Simulation summary

r2SCAN+rVV10 gives the reaction Cl* + H* → HCl(g) (recombinative desorption; both atoms leave one Si atom) with both atoms from the first of two neighbouring top atoms that aren't dimerised (SiH-Cl and SiH-H) on otherwise H-covered Si(001)-2×1 under −3.0% in-plane strain (2.22 nm² cell) an E_ZPE(TS) − E_ZPE(initial state) of -0.12 eV and a zero-point correction to ΔE_rxn, to the separated products of -0.08 eV. r2SCAN+rVV10 predicts that the etch step (*O)2Si(OH)2 + HCOOH(g) → (*O)Si(OCHO)(OH)2 + *OH (HCOOH breaking the Si-O back bond; once the site has reacted with 1 H2O) on α-cristobalite SiO2(101) with 4.9 single silanols per nm² (1.63 nm² cell) has a zero-point energy correction to the barrier relative to the adsorbed reactant of 0.01 eV, a zero-point energy correction to the TS energy with respect to the isolated reactants of 0.08 eV, a zero-point energy term in the adsorption energy of the pre-reaction complex of 0.07 eV and a zero-point energy correction to the reaction energy relative to the separated reactants of 0.05 eV.